| Formula | System | Functional | Remark | Initial-state O 1s core-level binding energy shift relative to the O average in the defect-free film [eV] | Initial-state ΔBE(O 1s) vs. the same atom without the defect [eV] |
|---|---|---|---|---|---|
| amorphous InGaZnO₄ | O atom (bonded to 2 In, 1 Ga and 1 Zn; 2.91 Å from the defect) at an O vacancy (charge 0; the missing O was bonded to 1 In, 1 Ga and 1 Zn; nearest metals Zn at 1.6 Å, Ga at 1.9 Å, In at 1.9 Å, Ga at 2.6 Å and Ga at 3.0 Å) | r²SCAN | not checked against measurements; a learned potential made the glass; with the core hole its sign may differ | 0.22 | -0.13 |